Simulation summary

NiAl(110) (clean surface), surface Ni atom (bonded to 6 Al and 4 Ni, and to Mo of the adsorbate; 0.2 Å below the adsorbate-free surface's top heavy atom) beside intact adsorbed MoOCl4, surface coverage 1.08 nm⁻² by RPBE ΔSCF on r2SCAN+rVV10 geometries (remark: its lab check passed, but had no case like this; may be in another magnetic state; at best metastable, as a reacted form is lower) => Fermi-referenced Ni 2p3/2 XPS binding energy calibrated to a single measured peak 852.82 eV, ΔBE(Ni 2p3/2) vs. the substrate peak -0.05 eV
bare NiSi(010), in the setting Pnma, whose b is the shortest axis, surface Ni atom (bonded to 5 Si, and to Cl of the adsorbate; level with the adsorbate-free surface's top heavy atom) beside reacted SnCl4 (split into Cl2Sn (on Ni and Si) and 2 × Cl (on Si)), coverage 0.89 per nm² by PBEsol ΔSCF on r2SCAN+rVV10 geometries (remark: its lab check passed, but had no case like this; the thin slab distorts; the surface is metastable, as it has a lower form; its calibration, in a metal, may not carry over; other products may be lower) => Fermi-referenced Ni 2p3/2 XPS binding energy calibrated to a single measured peak 852.53 eV